Simulation summary

CuTePSe (R3m), on the lattice of CuTeAsSe | mBEEF (remark: doubtful: the gap is so narrow that the bands may be crossed or inverted) | computed lowest direct bandgap 0.143 eV
In2 Pu1 (Fd-3m) | optB86b-vdW+SOC (remark: doubtful: the average over energy may be far from the value at the Fermi level itself, and can even change the other way) | D(E) averaged from about 0.2 eV below to about 0.2 eV above E_F 2.403 states/eV per atom